Computed values

We ran r2SCAN+rVV10 on Co_3 on fully CH3-terminated Si(111) (one CH3 on each top Si atom) (lowest in energy among the flat-lying isomers) (remark: may include a change of the surface itself; an atom lies within the surface; the flat form isn't level) and found that its shortest Co-Co bond length in the cluster is 2.59 Å, its distance to the nearest surface H atom is 1.89 Å, its cluster-projected net spin moment, Hirshfeld scheme is 2.0 μ_B and its adhesion energy from a single-point free-cluster reference at the supported geometry (positive if bound) is 6.81 eV.

We ran r2SCAN+rVV10 on the Co4 cluster on a (101)-oriented α-cristobalite SiO2 substrate with an areal density of 4.9 Si-CH3/nm² (most favorable stacked or standing-up configuration) and found that its shortest Co-Co bond length in the cluster is 2.19 Å, its distance to the nearest surface H atom is 1.84 Å, its Bader charge transfer from the cluster to the support (positive when the cluster loses electrons) is 0.10 e, its cluster-projected net spin moment, Hirshfeld scheme is 7.9 μ_B and its adhesion energy from a single-point free-cluster reference at the supported geometry (positive if bound) is 1.17 eV.